First-principles data

[r²SCAN] trigonal Ca2Ga2Se2S3 (space group P-3m1): ρ_calc = 3.54 g/cm^3, decomposition energy (negative if stable) = 29 meV/atom, E_coh per atom = 4.13 eV per atom
[r2SCAN+rVV10 with HSE06 band edges] film of cubic SrF2(110) on tetragonal BaTiO3(110): VBM of SrF2 relative to BaTiO3 = -3.11 eV, CBM of SrF2 relative to BaTiO3 = 2.68 eV
[r2SCAN+rVV10] cubic Si(100)/L-Mg2NF(001): ideal work of separation = 1.28 J/m2, smallest cross-interface atomic separation = 1.81 Å, interface dipole = 2.14 eV
[r2SCAN+rVV10] cubic GaN(110)/orthorhombic CaB2O4(101): ideal work of separation = 1.56 J/m2, smallest cross-interface atomic separation = 1.54 Å, interface dipole = 0.627 eV
[r2SCAN+rVV10] hexagonal Ti(10-10)/hexagonal BeO(11-20) (remark: this method failed a lab check: work of separation): ideal work of separation = 1.46 J/m2
[r2SCAN+rVV10 with HSE06 band edges] LaOI/SbI3 van der Waals heterostructure (remark: this method failed a lab check: barrier for holes): VBM of SbI3 relative to LaOI = 0.535 eV
[r2SCAN+rVV10 with HSE06 band edges] GaSe/PdS2 van der Waals heterostructure (remark: this method failed a lab check: barrier for holes): VBM of PdS2 relative to GaSe = 0.159 eV
[r2SCAN+rVV10 with HSE06 band edges] film of cubic BaSnO3(110) on cubic BP(110): VBM of BaSnO3 relative to BP = -2.53 eV, CBM of BaSnO3 relative to BP = -1.90 eV
[r2SCAN+rVV10] cubic CoSi(111)/hcp Er(0001): ideal work of separation = 4.45 J/m2, smallest cross-interface atomic separation = 2.67 Å, Φ(CoSi) − Φ(Er) = 1.54 eV
[r2SCAN+rVV10 with HSE06 band edges] film of trigonal Te(10-10) on orthorhombic CsS(011): VBM of Te relative to CsS = 0.201 eV, CBM of Te relative to CsS = -2.09 eV
[r2SCAN+rVV10] cubic Ar(111)/orthorhombic Ag3PS4(010): ideal work of separation = 0.138 J/m2, smallest cross-interface atomic separation = 3.71 Å, interface dipole = -0.169 eV
[r2SCAN+rVV10] I41md NbAs(101) on R-3m RbSmS2(10-14), fit 3: smallest cross-interface atomic separation = 2.46 Å, interface dipole = 1.81 eV